formula, case, functional, remark, result
layered hexagonal (held flat) Al0.75Sc0.25N with O on 6.25% of anion sites and compensating vacancies on 2.08% of cation sites, "wz (0001) in-plane lattice, ε∥ = -2%, 1 SQS, Al35Sc12N45O3", GGA-PBEsol, not checked against measurements, cell length a 3.163 Å; unit-cell parameter c 4.554 Å
SiH2I* dissociation to SiH2* + I* over Si-terminated HfSi(210) (lattice constants b < c < a), -, r²SCAN+rVV10//rev-vdW-DF2, the same calculation in rev-vdW-DF2 missed its lab check, "forward barrier Ea,fwd, referenced to the adsorbed reactant 0.00 eV"